Simulation summary

ordered Hf$_{0.5}$Zr$_{0.5}$O$_2$ (space group P2$_1$, monoclinic) by PBEsol -> shortest distance from Zr to another atom 2.046 Å
ordered Ti$_{0.5}$Zr$_{0.5}$N (space group P4/mmm, tetragonal), at 8 GPa by PBEsol -> volume 10.4 Å³/atom
tungsten monophosphide (space group I4$_1$md, tetragonal) by PBE -> elastic constant C13 169.2 GPa, elastic constant C33 329.6 GPa, elastic constant C44 113.1 GPa, Poisson's ratio (Hill average) 0.286, longitudinal speed of sound in a polycrystal 5.746 km/s, transverse speed of sound in a polycrystal 3.145 km/s
ordered W$_{0.5}$Mo$_{0.5}$SSe (space group P3m1, trigonal), +4.5% biaxial strain in the (0001) plane, other dimensions held by GFN1-xTB (tight binding) -> lowest optical phonon at the zone centre (negative if imaginary) 15.99 cm⁻¹
MoReSe3Te (space group P3m1), at 6 GPa by rev-vdW-DF2 -> net magnetic moment 0.04 μB/atom
ordered SnS$_{0.5}$Se$_{0.5}$ (space group P4/mmm, tetragonal) by r²SCAN -> volume 25.8 Å³/atom
Ca$_3$Zn$_4$As$_4$ (space group Immm, orthorhombic) by MACE-MPA-0 (machine-learned potential) (remark: without LO-TO splitting) -> highest zone-center phonon frequency 239 cm-1
YSc$_4$GaN$_6$ (space group P4mm, tetragonal), +2% uniaxial strain along [001] by r²SCAN0 -> calculated smallest direct gap 1.952 eV
MnCoPd$_2$ (space group Pmmm, orthorhombic), +2.4% biaxial strain in the (100) plane, other dimensions held by PBE -> mean distance to the nearest neighbour 2.730 Å, shortest distance from Mn to its first shell of neighbours 2.760 Å, longest distance from Mn to its first shell of neighbours 2.798 Å
ordered Ba$_{0.5}$Sr$_{0.5}$TiO$_3$ (space group R3m, rhombohedral), +1.5% biaxial strain in the (0001) plane by rigid-ion Morse (force field) (remark: doubtful) -> volume 12.8 Å³/atom
full-Heusler LiIrGa$_2$ by PBE -> density of states within about 0.2 eV of the Fermi level 0.382 states/eV per atom, mean Fermi velocity 8.228 10⁵ m/s
BaPbZr$_2$O$_6$ (space group P4/mmm, tetragonal), +3% uniaxial strain along [110] by PBEsol -> mean transverse strain -0.808 %
Gd$_3$AlB (space group Pm-3m, cubic), on the lattice of Gd3AlC by PBE -> mean distance to the nearest neighbour 2.674 Å, mean distance from the B site to its 6 nearest neighbours 2.469 Å
Zr$_2$Ti$_2$Hf$_3$Si$_5$ (space group C2, monoclinic), at 4.5 GPa by r²SCAN -> longest distance from Si to its first shell of neighbours 3.587 Å, change in volume -3.294 %
PtNi$_3$Si$_4$ (space group P2$_1$, monoclinic), +4.5% uniaxial strain along [001] by MACE-MPA-0 (machine-learned potential) -> volume 13.1 Å³/atom
Nb$_2$TiVO$_8$ (space group Cm, monoclinic), -1.6% biaxial strain in the (001) plane by PBEsol -> longest distance from V to its first shell of neighbours 2.215 Å, strain normal to the (001) plane 1.247 %